Task: estimate the PET-OMat-S (machine-learned potential) result for CsLi2Sb (space group Pmmn).
Answer: formation energy -0.57 eV/atom

Task: estimate the r2SCAN-L result for rhombohedral zirconium niobium carbide ZrNbC2 (space group R-3m).
Answer: volume 12.1 A^3/atom

Q: What does r2SCAN give for tetragonal intermetallic WPtAg (space group P4/nmm) (+1.2% (001) biaxial strain)?
A: The lowest q = 0 optical phonon frequency ν_opt (minus sign if imaginary) is 32.58 cm^-1.

Q: What does PET-OMat-S (machine-learned potential) give for trigonal barium magnesium oxide BaMgO2 (space group P3_121)?
A: The volume is 17.6 A^3/atom.

Q: What does r2SCAN give for Tl2ZrF6 (space group P-3m1) (at 7.5 GPa) (remark: without LO-TO splitting)?
A: The top zone-centre optical mode is 598 cm^-1.

Q: What does MACE-MPA-0 (machine-learned potential) give for Mn2CoAl (space group F-43m) (+1% uniaxial strain along [001])?
A: The lowest q = 0 optical phonon frequency ν_opt (minus sign if imaginary) is 164.6 cm^-1.

Q: What does PBEsol+D3(BJ) give for tetragonal strontium thioaluminate (SrAl2S4) (space group I422) (-1.6% (110) biaxial strain)?
A: The lowest q = 0 optical phonon frequency ν_opt (minus sign if imaginary) is 49.74 cm^-1.

Q: What does LDA give for rhombohedral intermetallic Ag5Sn (space group R32) (remark: without LO-TO splitting)?
A: The top zone-centre optical mode is 186 cm^-1.

Task: estimate the r2SCAN result for rhombohedral AsBa2I (space group R-3m).
Answer: volume 42.3 A^3/atom

Task: estimate the GFN1-xTB (tight binding) result for trigonal Al4As3In2P3 (space group P3m1).
Answer: bulk modulus B_0 66 GPa

Task: estimate the r2SCAN result for WPtAu (space group I4mm) (on the lattice of WPtNi).
Answer: (ρλ)_c 12.14 10⁻¹⁶ Ω m²

Task: estimate the rev-vdW-DF2 result for rhombohedral MoSeTe (space group R3m) (-1.5% (0001) biaxial strain).
Answer: E(ε) − E(0) 6.145 meV/atom and mean in-plane stress (negative in compression) -2.778 GPa